Computed values

Calculations on the reaction Rh(CH3C(O)CHC(CH2)O)(acac)* → Rh(acac)* + CH3C(O)CHC(CH2)O* on Rh(111) (acac: acetylacetonate) with optB88-vdW//rev-vdW-DF2 (remark: the same calculation in rev-vdW-DF2 missed its lab check; DFT didn't follow the whole path) yield a forward barrier Ea,fwd, referenced to the adsorbed reactant of 1.26 eV.
With r2SCAN+rVV10//rev-vdW-DF2, we obtain for the reaction Al(C2H5)3* → Al(C2H5)2* + C2H5* on Al-terminated θ-CuAl2(001) precovered with 21.9 Cu per nm² (1.46 nm² cell) (remark: the same calculation in rev-vdW-DF2 missed its lab check on clean surfaces' barriers; the surface itself rearranges; the layer rearranges into a lower form than its reference; an adsorbed state may be short-lived; the layer has a lower arrangement that the search missed; counts from the reactant's rearranged layer; the layer is metastable) a forward barrier Ea,fwd, referenced to the adsorbed reactant of 0.45 eV.
With rev-vdW-DF2, we obtain for the surface reaction CH3N(CH)CH3* → CH3N(CH)CH2* + H* on the Ni-terminated δ-Ni2Si(100) surface (axes b < a < c) (remark: this method missed its lab check) a forward barrier Ea,fwd, referenced to the adsorbed reactant of 0.66 eV.
Calculations on the reaction Ru(C6H6)(chd)* → Ru(cyclo[CCHCHCHCHCH])(chd)* + H* on Ru(0001) precovered with 3.8 CO per nm² (1.59 nm² cell, chd: 1,3-cyclohexadiene) with rev-vdW-DF2 (remark: this method missed its lab check on clean surfaces' barriers) yield a forward barrier Ea,fwd, referenced to the adsorbed reactant of 0.92 eV and a reverse barrier referenced to the products adsorbed separately of 3.24 eV.
Calculations on the reaction Ni(cyclo[CCHCHCHCH])(CH2CHCH2)* → Ni(CH2CHCH2)* + cyclo[CCHCHCHCH]* on Al/Ni-terminated NiAl(110) with optB88-vdW//rev-vdW-DF2 (remark: the same calculation in rev-vdW-DF2 missed its lab check) yield a forward barrier Ea,fwd, referenced to the adsorbed reactant of 0.62 eV.
Calculations on the reaction CHC* → C2* + H* on Si-terminated ZrSi2(021) (axes c < a < b) with r2SCAN+rVV10//rev-vdW-DF2 (remark: the same calculation in rev-vdW-DF2 missed its lab check) yield a forward barrier Ea,fwd, referenced to the adsorbed reactant of 1.27 eV.
Calculations on *CH2CH(CH)O → *CHCH(CH)O + *H over Ir(211) with rev-vdW-DF2 (remark: this method missed its lab check) yield a forward barrier Ea,fwd, referenced to the adsorbed reactant of 0.47 eV.
Calculations on SiH3F* → SiH2F* + H* on the Si-terminated NbSi2(10-12) surface with rev-vdW-DF2 (remark: this method missed its lab check) yield a forward barrier Ea,fwd, referenced to the adsorbed reactant of 0.05 eV and an apparent activation barrier, referenced to the gas-phase reactant of -0.95 eV.
With rev-vdW-DF2, we obtain for the reaction Ta((CH3)3CN)(N(CH3)2)3(NH2)* → Ta((CH3)3CN)(HN(CH3)2)(N(CH3)2)2(NH)* on N-terminated ε-TaN(10-11) (remark: this method missed its lab check) a forward barrier Ea,fwd, referenced to the adsorbed reactant of 1.28 eV.
Calculations on the reaction CH2CHCCH* → CH2CHCC* + H* on Mo(110) with r2SCAN+rVV10//rev-vdW-DF2 (remark: the same calculation in rev-vdW-DF2 missed its lab check) yield a forward barrier Ea,fwd, referenced to the adsorbed reactant of 1.15 eV and an apparent activation barrier, referenced to the gas-phase reactant of -4.20 eV.
With r2SCAN+rVV10//rev-vdW-DF2, we obtain for the elementary step MoO(NH2)(OH)* → MoO(NH)(OH)* + H* on β-Mo2N(001) (Mo/N termination) (remark: the same calculation in rev-vdW-DF2 missed its lab check; the program warned about an electronic state) a forward barrier Ea,fwd, referenced to the adsorbed reactant of 1.58 eV.
Calculations on surface decomposition of N(CH3)2* to CH3NCH2* + H* on the Si termination of tetragonal-phase MoSi2(112) with RPBE//rev-vdW-DF2 yield a forward barrier Ea,fwd, referenced to the adsorbed reactant of 1.32 eV.
Calculations on CH3C(CH3)NCCH3* → CH3C(CH2)NCCH3* + H* on the Si-terminated CoSi2(111) surface with r2SCAN+rVV10//rev-vdW-DF2 (remark: the same calculation in rev-vdW-DF2 missed its lab check) yield a forward barrier Ea,fwd, referenced to the adsorbed reactant of 0.92 eV.
Calculations on the reaction chain-C6* → CCCC* + C2* on Si-terminated C54-TiSi2(111) (chain-C6: a chain of bare carbon atoms) with r2SCAN+rVV10//rev-vdW-DF2 (remark: the same calculation in rev-vdW-DF2 missed its lab check; the surface itself rearranges) yield a forward barrier Ea,fwd, referenced to the adsorbed reactant of 1.02 eV.
With optB88-vdW//rev-vdW-DF2, we obtain for the formation of SiCl2N(C(CH3)(NCH(CH3)2))(CH(CH3)2)* and Cl* from SiCl3N(C(CH3)(NCH(CH3)2))(CH(CH3)2)* on the NiSi2(111) surface terminated by Si atoms (remark: the same calculation in rev-vdW-DF2 missed its lab check; a lower, chelated state may have been missed; the saddle is mainly another motion than the bond's breaking) a forward barrier Ea,fwd, referenced to the adsorbed reactant of 0.73 eV.
Calculations on CH2CNH(a) → CH2CN(a) + H(a) on NiSi(111)-Ni/Si with RPBE//rev-vdW-DF2 (remark: the surface itself rearranges) yield a forward barrier Ea,fwd, referenced to the adsorbed reactant of 1.61 eV and an apparent activation barrier, referenced to the gas-phase reactant of -0.14 eV.
With r2SCAN+rVV10//rev-vdW-DF2, we obtain for *CH3C → *CH2C + *H over W(110) (remark: the same calculation in rev-vdW-DF2 missed its lab check) a forward barrier Ea,fwd, referenced to the adsorbed reactant of 0.59 eV.
With rev-vdW-DF2, we obtain for SiHCH3* → SiCH3* + H* on the Si-terminated Mo3Si(110) surface (remark: this method missed its lab check; the top lies below the separated reactants or products) a forward barrier Ea,fwd, referenced to the adsorbed reactant of 0.19 eV.
With RPBE//rev-vdW-DF2, we obtain for the reaction Ir(Me-amd)(CO)* → Ir(Me-amd)* + CO* on Al/Ir-terminated IrAl(110) (Me-amd: N,N'-dimethylacetamidinate) a forward barrier Ea,fwd, referenced to the adsorbed reactant of 1.25 eV.
Calculations on CCCHCC(a) → CCCCC(a) + H(a) on CoAl(110)-Al/Co with RPBE//rev-vdW-DF2 yield a forward barrier Ea,fwd, referenced to the adsorbed reactant of 1.76 eV.